Simulation summary

AgCu9 in C2/m, (100) face, 16.2 Å film
functional: DFT-r2SCAN
work function: 4.24 eV

Nb2WMo2S10 in Cm, ultrathin sheet, 1 layer
functional: r2SCAN+D3(BJ)-ATM
work function: 6.04 eV

NbPt2Pd6 in C2/m, (001) face, 5.9 Å film
functional: DFT-r2SCAN
work function: 5.00 eV

Ba4Au3, (10-11) film, about 9 Å thick, with La for the outermost Ba
functional: DFT-HSE06
work function: 2.65 eV